{"compound": "C on O's site near the interface of amorphous SiO2 on amorphous InGaZnO4 (model 2)", "system": "1.7 Å into the amorphous SiO2 from interface 1", "method": "TASK", "remark": "one site in one model; shallow levels aren't counted; includes a wider rearrangement of the stack; a more oxidized form may be more stable", "stable charge state at the a-InGaZnO4 VBM [e]": 4}